Relaxed structures from a DFT study of Al on Ga's site at the Ga core of the 30° Shockley partial in GaAs (F-43m)

They can include metastable forms and reference structures, such as a clean host or a free molecule. Learned potentials proposed many of the starting structures, and made any amorphous part.

The defect in the dipole's cell (AlAs288Ga287), relaxed in r2SCAN:
576
Lattice="21.4436 -19.6645 0.9696 20.3312 19.6645 -0.8532 0 0 16.0337" pbc="T T T"
As 12.493 9.392 -0.351
Ga 28.728 10.232 -0.287
As 17.195 6.127 -0.181
Ga 26.449 6.957 -0.189
As 19.487 9.395 -0.164
As 26.428 9.4 -0.203
Ga 14.823 10.207 -0.235
Ga 21.803 10.212 -0.154
As 14.848 12.674 -0.215
As 21.914 2.852 -0.063
Ga 17.258 3.673 -0.114
Ga 24.208 3.679 -0.079
As 24.151 6.128 -0.143
Ga 19.511 6.941 -0.146
As 21.806 12.665 -0.123
Ga 17.18 13.484 -0.141
Ga 24.119 13.486 -0.146
As 17.235 15.943 -0.064
As 24.141 15.935 -0.072
Ga 15.213 0.399 0.045
Ga 22.046 0.401 0.049
Ga 19.568 16.777 -0.03
As 12.967 -0.467 0.127
Ga 12.991 -2.926 0.273
Ga 26.845 -2.875 0.268
As 29.29 -6.953 0.42
As 31.641 -3.612 0.439
Ga 10.739 -6.3 0.452
Ga 31.618 -6.102 0.515
As 10.759 -3.898 0.466
As 8.399 -7.004 0.598
Ga 6.114 -2.895 0.738
Ga 33.996 -2.808 0.851
As 6.154 -0.433 0.936
Ga 3.912 0.425 0.978
As 41.165 -0.422 1.079
Ga 38.89 0.42 1.128
As 34.123 -0.35 1.223
As 4.226 2.872 1.218
Ga 6.602 3.648 1.318
As 6.644 6.117 1.396
Ga 34.488 3.774 1.501
As 34.531 6.206 1.534
Ga 8.988 6.906 1.573
Ga 11.326 10.233 1.628
As 11.431 2.788 1.698
As 32.189 3.011 1.695
As 13.69 6.116 1.728
Ga 29.895 7.024 1.693
As 29.895 9.45 1.699
As 9.584 -0.638 1.831
Ga 13.743 3.654 1.805
As 27.615 6.149 1.807
Ga 16.013 6.936 1.808
As 15.999 9.396 1.781
As 22.963 9.396 1.846
Ga 18.322 10.21 1.837
Ga 25.271 10.218 1.811
As 25.269 12.662 1.839
As 18.442 2.856 1.914
As 25.371 2.859 1.932
Ga 20.745 3.675 1.929
Ga 27.656 3.7 1.887
As 20.682 6.127 1.867
Ga 22.989 6.946 1.862
As 18.335 12.668 1.866
Ga 20.656 13.487 1.889
As 30.03 -0.414 2.016
As 20.697 15.941 1.964
Ga 23.015 16.775 1.955
As 16.334 -0.423 2.079
As 23.207 -0.423 2.074
Ga 11.784 0.366 2.083
Ga 18.612 0.407 2.058
Ga 25.491 0.408 2.057
As 18.724 -16.784 2.197
Ga 21.046 -15.955 2.174
As 21.045 -3.687 2.197
Ga 16.427 -2.874 2.202
Ga 23.351 -2.875 2.208
As 21.109 -13.501 2.251
Ga 16.508 -12.655 2.308
Ga 23.435 -12.689 2.271
As 16.508 -10.212 2.33
As 23.452 -10.231 2.297
Ga 18.819 -9.401 2.29
As 18.794 -6.951 2.273
As 25.766 -6.968 2.322
Ga 14.175 -6.162 2.331
Ga 21.104 -6.14 2.263
As 14.144 -3.716 2.279
As 28.043 -3.691 2.308
Ga 11.892 -9.455 2.445
Ga 25.78 -9.429 2.352
Ga 28.088 -6.152 2.395
Ga 9.585 -3.03 2.428
Ga 30.356 -2.838 2.353
Ga 32.153 0.668 2.385
As 30.45 -10.275 2.497
As 11.892 -7.034 2.451
As 32.791 -6.949 2.55
Ga 7.245 -6.183 2.624
Ga 35.13 -6.16 2.748
As 7.258 -3.747 2.692
As 35.187 -3.695 2.824
Ga 37.542 -2.89 2.922
Ga 7.489 0.341 2.907
As 2.776 -0.426 2.955
Ga 0.515 0.422 3.005
As 37.767 -0.433 3.122
Ga 35.496 0.385 3.192
As 7.813 2.785 3.309
As 35.617 2.867 3.443
Ga 10.189 3.556 3.644
As 10.168 6.052 3.604
Ga 33.382 7.016 3.559
Ga 31.076 3.869 3.706
As 31.053 6.278 3.689
Ga 12.491 6.914 3.707
As 12.495 9.394 3.655
Ga 28.733 10.247 3.724
As 14.945 2.848 3.848
As 17.195 6.128 3.828
Ga 26.455 6.966 3.816
As 19.489 9.397 3.845
As 26.432 9.41 3.805
Ga 14.825 10.208 3.773
As 14.848 12.674 3.792
As 21.915 2.856 3.949
As 28.841 2.873 3.865
Ga 17.255 3.673 3.896
Ga 24.209 3.681 3.929
As 24.156 6.132 3.867
Ga 19.511 6.943 3.863
Ga 21.805 10.216 3.854
As 21.812 12.669 3.883
Ga 17.179 13.483 3.873
Ga 24.126 13.495 3.859
As 24.164 15.943 3.926
Ga 15.138 0.398 4.048
Ga 28.907 0.397 4.035
As 17.234 15.941 3.955
Ga 19.566 16.774 3.987
As 12.868 -0.439 4.134
As 19.767 -0.415 4.083
As 26.632 -0.422 4.09
Ga 22.056 0.405 4.072
As 22.184 -16.784 4.168
Ga 17.585 -15.951 4.219
Ga 24.526 -15.962 4.197
As 17.582 -3.685 4.218
As 24.53 -3.696 4.235
Ga 19.879 -2.866 4.192
As 17.646 -13.496 4.292
As 24.59 -13.505 4.276
Ga 19.962 -12.678 4.264
As 19.971 -10.223 4.292
Ga 15.355 -9.396 4.346
Ga 22.29 -9.412 4.297
As 15.332 -6.954 4.336
As 22.269 -6.957 4.278
Ga 24.588 -6.151 4.309
Ga 17.635 -6.134 4.278
Ga 12.96 -2.894 4.263
Ga 26.841 -2.871 4.275
Ga 26.933 -12.717 4.362
As 13.052 -10.222 4.438
As 26.956 -10.246 4.369
As 29.297 -6.948 4.422
Ga 10.719 -6.198 4.442
As 10.699 -3.774 4.449
As 31.655 -3.592 4.416
Ga 29.287 -9.429 4.474
Ga 31.623 -6.085 4.512
As 8.402 -6.984 4.606
Ga 6.143 -2.871 4.734
Ga 34.037 -2.857 4.831
As 6.258 -0.423 4.907
Ga 3.99 0.404 4.943
Ga 32.255 0.662 4.879
As 41.154 -0.426 5.116
As 34.379 -0.432 5.219
Ga 38.885 0.42 5.164
As 4.243 2.859 5.216
Ga 6.627 3.608 5.319
As 6.656 6.092 5.395
Ga 34.519 3.78 5.463
As 34.545 6.212 5.535
As 32.24 2.99 5.643
Ga 8.993 6.899 5.573
Ga 11.326 10.234 5.632
As 9.436 -0.581 5.681
As 11.423 2.775 5.716
As 13.688 6.115 5.736
Ga 29.897 7.035 5.711
As 29.893 9.463 5.718
Ga 13.726 3.649 5.816
Ga 27.663 3.704 5.843
As 27.618 6.155 5.813
Ga 16.01 6.937 5.816
As 15.999 9.397 5.79
Ga 18.323 10.21 5.846
Ga 25.271 10.223 5.818
As 25.271 12.668 5.846
As 18.436 2.858 5.925
As 25.378 2.862 5.94
Ga 20.74 3.676 5.939
As 20.681 6.128 5.876
Ga 22.988 6.948 5.868
As 22.963 9.398 5.855
As 18.34 12.668 5.875
Ga 20.662 13.49 5.897
As 30.259 -0.348 5.999
As 20.711 15.944 5.972
Ga 23.034 16.78 5.955
As 16.297 -0.415 6.078
As 23.212 -0.419 6.102
Ga 11.608 0.322 6.11
Ga 18.584 0.408 6.064
Ga 25.499 0.412 6.08
As 18.725 -16.783 6.202
Ga 21.047 -15.954 6.183
As 21.046 -3.683 6.213
Ga 16.403 -2.865 6.209
Ga 23.354 -2.871 6.22
As 21.112 -13.499 6.259
Ga 23.437 -12.683 6.28
Ga 16.518 -12.648 6.31
As 16.512 -10.204 6.342
As 23.458 -10.225 6.304
Ga 18.822 -9.395 6.301
As 25.78 -6.957 6.326
As 18.794 -6.946 6.287
Ga 14.16 -6.136 6.338
Ga 21.105 -6.136 6.275
As 14.114 -3.691 6.28
As 28.076 -3.668 6.304
Ga 30.392 -2.793 6.33
Ga 11.88 -9.412 6.447
Ga 25.787 -9.421 6.357
As 11.867 -6.982 6.444
Ga 28.105 -6.136 6.396
As 30.452 -10.28 6.501
Ga 9.541 -2.863 6.452
As 32.789 -6.948 6.551
Ga 7.244 -6.165 6.632
As 7.258 -3.735 6.702
Ga 35.132 -6.174 6.762
As 35.188 -3.71 6.841
Ga 37.539 -2.891 6.94
As 2.825 -0.421 6.94
Ga 7.607 0.316 6.991
Ga 0.554 0.419 7.01
As 37.754 -0.43 7.167
Ga 35.503 0.461 7.205
As 7.809 2.788 7.341
As 35.628 2.91 7.441
Ga 10.173 3.57 7.642
Ga 31.072 3.785 7.644
As 10.169 6.062 7.613
Ga 33.384 7.026 7.552
As 31.077 6.218 7.681
Ga 12.491 6.92 7.712
As 12.496 9.398 7.662
Ga 28.73 10.257 7.735
As 17.191 6.129 7.837
Ga 26.452 6.965 7.819
As 26.431 9.411 7.813
Ga 14.827 10.207 7.784
As 14.853 12.672 7.806
As 14.935 2.849 7.856
As 28.823 2.901 7.861
Ga 17.243 3.673 7.905
Ga 24.209 3.684 7.93
As 24.153 6.134 7.875
Ga 19.507 6.943 7.871
As 19.488 9.398 7.855
Ga 21.804 10.217 7.862
As 21.813 12.67 7.893
Ga 17.185 13.483 7.883
Ga 24.127 13.497 7.865
As 24.164 15.946 7.938
Ga 29.017 0.461 7.961
As 21.913 2.856 7.957
As 17.244 15.943 7.965
Ga 19.582 16.775 7.996
As 12.831 -0.428 8.136
As 19.737 -0.413 8.095
As 26.731 -0.412 8.077
Ga 15.102 0.397 8.056
Ga 22.034 0.405 8.083
As 22.194 -16.785 8.172
Ga 24.537 -15.966 8.193
Ga 17.61 -15.941 8.228
As 17.562 -3.678 8.227
As 24.552 -3.685 8.24
Ga 19.865 -2.864 8.201
As 17.654 -13.489 8.298
As 24.596 -13.507 8.279
Ga 19.97 -12.674 8.272
As 19.98 -10.22 8.299
Ga 22.298 -9.407 8.304
As 22.281 -6.952 8.284
As 15.316 -6.943 8.343
Ga 17.622 -6.128 8.287
Ga 24.601 -6.143 8.313
Ga 12.934 -2.874 8.278
Ga 26.87 -2.866 8.271
Ga 26.939 -12.72 8.353
As 13.037 -10.2 8.442
As 26.957 -10.248 8.37
Ga 15.347 -9.388 8.352
As 29.294 -6.952 8.427
Ga 10.704 -6.158 8.45
As 10.667 -3.735 8.448
As 31.635 -3.608 8.417
Ga 29.288 -9.434 8.478
Ga 31.621 -6.103 8.52
As 8.398 -6.976 8.614
Ga 6.142 -2.871 8.74
Ga 33.996 -2.899 8.831
As 6.256 -0.417 8.927
Ga 3.993 0.411 8.953
As 41.19 -0.425 9.132
As 34.281 -0.427 9.156
Ga 38.913 0.421 9.18
As 4.241 2.867 9.223
Ga 6.615 3.644 9.312
As 6.65 6.116 9.403
Ga 34.551 3.793 9.472
As 34.543 6.219 9.532
Ga 32.219 0.671 9.597
Ga 8.992 6.906 9.579
Ga 11.327 10.231 9.642
As 11.415 2.785 9.72
As 32.231 3.05 9.676
As 13.686 6.118 9.745
Ga 29.911 7.01 9.701
As 29.897 9.447 9.716
As 9.428 -0.557 9.798
Ga 13.718 3.653 9.822
As 27.621 6.158 9.818
Ga 16.008 6.937 9.826
As 15.999 9.398 9.802
Ga 25.268 10.22 9.826
As 18.427 2.855 9.932
As 25.378 2.861 9.941
Ga 20.734 3.673 9.945
Ga 27.654 3.713 9.86
As 20.676 6.125 9.884
Ga 22.984 6.947 9.876
As 22.961 9.397 9.863
Ga 18.323 10.212 9.855
As 18.342 12.67 9.887
As 25.268 12.665 9.854
Ga 20.665 13.491 9.907
As 20.718 15.946 9.987
Ga 23.044 16.782 9.968
As 16.244 -0.413 10.104
As 23.24 -0.418 10.086
As 30.144 -0.408 10.074
Ga 11.603 0.339 10.129
Ga 18.545 0.404 10.079
Ga 25.537 0.412 10.059
As 18.736 -16.782 10.214
Ga 21.06 -15.956 10.191
As 21.052 -3.683 10.212
Ga 16.384 -2.862 10.223
Ga 23.362 -2.871 10.221
As 21.117 -13.5 10.268
Ga 23.443 -12.687 10.285
Ga 16.524 -12.648 10.315
As 16.513 -10.205 10.341
As 23.46 -10.228 10.312
Ga 18.825 -9.395 10.304
As 25.779 -6.96 10.333
As 18.798 -6.946 10.286
Ga 21.109 -6.135 10.278
As 14.089 -3.683 10.296
As 28.071 -3.678 10.318
Ga 25.788 -9.424 10.361
Ga 14.146 -6.129 10.352
Ga 28.104 -6.148 10.406
Ga 30.404 -2.87 10.372
As 30.451 -10.275 10.511
Ga 11.869 -9.388 10.46
As 11.84 -6.943 10.467
Ga 9.526 -2.851 10.47
As 32.788 -6.951 10.563
Ga 7.24 -6.173 10.638
As 7.257 -3.744 10.706
Ga 35.128 -6.171 10.769
As 35.175 -3.7 10.847
Ga 37.531 -2.894 10.942
As 2.86 -0.419 10.972
Ga 0.575 0.416 11.038
Ga 7.562 0.374 10.965
As 37.706 -0.426 11.152
Ga 35.45 0.474 11.203
As 7.782 2.825 11.341
As 35.621 2.916 11.459
Ga 10.155 3.573 11.636
As 10.164 6.064 11.624
Ga 33.39 7.011 11.56
Ga 31.036 3.805 11.71
As 31.073 6.228 11.697
Ga 12.489 6.916 11.722
As 12.494 9.396 11.674
Ga 28.736 10.242 11.738
As 17.187 6.122 11.846
Ga 26.453 6.966 11.828
As 26.432 9.411 11.82
Ga 14.823 10.211 11.793
As 14.845 12.68 11.818
As 14.923 2.843 11.865
As 28.8 2.9 11.883
Ga 17.24 3.665 11.916
Ga 24.207 3.683 11.937
As 24.154 6.132 11.879
Ga 19.504 6.938 11.88
As 19.487 9.394 11.862
Ga 21.804 10.215 11.871
As 21.815 12.669 11.902
Ga 17.179 13.487 11.89
Ga 24.131 13.494 11.876
As 21.914 2.854 11.958
As 17.231 15.948 11.973
As 24.173 15.947 11.953
Ga 19.568 16.777 12
As 19.759 -0.418 12.074
As 26.689 -0.423 12.098
Ga 15.049 0.393 12.103
Ga 22.051 0.403 12.065
Ga 28.952 0.466 12.052
As 22.196 -16.786 12.187
Ga 24.536 -15.967 12.201
Ga 17.614 -15.943 12.237
As 17.573 -3.687 12.22
As 24.546 -3.691 12.248
Ga 19.873 -2.868 12.2
As 12.74 -0.436 12.204
As 17.651 -13.491 12.307
As 24.594 -13.508 12.291
Ga 19.969 -12.676 12.279
As 19.977 -10.222 12.305
Ga 22.296 -9.411 12.311
As 15.324 -6.956 12.337
As 22.278 -6.955 12.29
Ga 17.63 -6.136 12.287
Ga 24.598 -6.15 12.322
Ga 12.927 -2.878 12.311
Ga 26.864 -2.878 12.289
Ga 26.932 -12.707 12.362
As 13.044 -10.221 12.429
As 26.954 -10.24 12.381
Ga 15.352 -9.399 12.354
As 29.291 -6.954 12.441
Ga 29.286 -9.434 12.489
Ga 10.677 -6.122 12.493
Ga 31.621 -6.118 12.538
As 10.629 -3.665 12.508
As 31.636 -3.625 12.453
As 8.39 -6.985 12.623
Ga 6.165 -2.901 12.752
Ga 33.995 -2.895 12.851
As 6.343 -0.44 12.933
Ga 4.053 0.412 12.985
As 41.141 -0.421 13.123
As 34.253 -0.422 13.185
Ga 38.855 0.424 13.189
As 4.246 2.871 13.235
Ga 6.603 3.675 13.319
As 6.646 6.136 13.412
Ga 34.542 3.786 13.509
As 34.538 6.214 13.549
Ga 8.991 6.912 13.59
Ga 32.192 0.67 13.694
As 11.38 2.771 13.737
As 32.218 3.052 13.712
Ga 29.903 7.008 13.724
As 29.896 9.44 13.724
Ga 11.327 10.232 13.653
Ga 13.714 3.631 13.835
As 13.675 6.101 13.757
As 27.613 6.157 13.828
Ga 16.002 6.926 13.834
As 15.995 9.39 13.807
Ga 25.267 10.211 13.836
As 18.439 2.854 13.936
Ga 27.637 3.715 13.893
As 20.68 6.124 13.891
Ga 22.987 6.943 13.884
As 22.96 9.392 13.871
Ga 18.32 10.206 13.862
As 18.338 12.665 13.89
As 25.261 12.655 13.869
Ga 20.661 13.488 13.912
As 25.363 2.859 13.95
Ga 20.743 3.673 13.952
As 20.709 15.943 13.987
Ga 23.032 16.78 13.973
As 16.314 -0.426 14.072
As 23.208 -0.425 14.089
As 30.114 -0.417 14.103
Ga 18.597 0.404 14.062
Ga 25.491 0.408 14.074
As 18.722 -16.782 14.23
Ga 21.05 -15.956 14.201
As 21.047 -3.688 14.217
Ga 16.412 -2.876 14.22
Ga 23.354 -2.876 14.228
As 21.11 -13.501 14.277
Ga 16.52 -12.653 14.328
Ga 23.437 -12.687 14.294
As 16.51 -10.21 14.35
As 23.455 -10.229 14.321
Ga 18.822 -9.4 14.312
As 18.795 -6.951 14.293
As 25.773 -6.963 14.346
Ga 21.106 -6.14 14.285
As 14.125 -3.713 14.286
As 28.061 -3.683 14.336
Ga 11.617 0.357 14.272
Ga 11.882 -9.436 14.446
Ga 25.784 -9.426 14.374
As 11.871 -7.005 14.435
Ga 14.166 -6.158 14.35
Ga 28.099 -6.152 14.421
Ga 30.394 -2.879 14.404
As 30.45 -10.272 14.522
As 32.787 -6.951 14.58
Ga 9.535 -3.003 14.632
Ga 7.236 -6.201 14.654
As 7.23 -3.769 14.742
Ga 35.123 -6.155 14.784
As 35.161 -3.683 14.876
Ga 37.521 -2.882 14.952
As 2.834 -0.418 14.951
Ga 0.555 0.419 15.01
Ga 7.343 0.406 15.03
As 37.658 -0.415 15.168
As 9.524 -0.624 15.303
Al 35.374 0.456 15.293
As 7.759 2.835 15.343
As 35.604 2.904 15.496
As 10.156 6.064 15.635
Ga 33.38 7.005 15.582
Ga 10.153 3.575 15.667
As 31.063 6.22 15.711
Ga 12.487 6.913 15.733
Ga 31.035 3.791 15.766
As 14.95 2.842 15.871
As 28.789 2.895 15.892
As 19.756 -0.418 16.09
As 26.644 -0.424 16.093
Ga 28.903 0.456 16.062
As 22.191 -16.786 16.192
Ga 24.531 -15.965 16.213
As 17.579 -3.691 16.232
Ga 19.877 -2.869 16.21
Ga 17.59 -15.942 16.253
As 17.644 -13.491 16.321
As 24.591 -13.507 16.298
Ga 19.962 -12.678 16.29
As 19.973 -10.224 16.315
Ga 22.291 -9.413 16.321
As 22.271 -6.958 16.3
Ga 24.59 -6.153 16.333
Ga 17.632 -6.14 16.297
As 24.533 -3.695 16.257
Ga 26.93 -12.711 16.381
As 13.042 -10.227 16.443
As 26.952 -10.243 16.395
Ga 15.35 -9.407 16.366
As 15.329 -6.963 16.35
Ga 29.285 -9.432 16.501
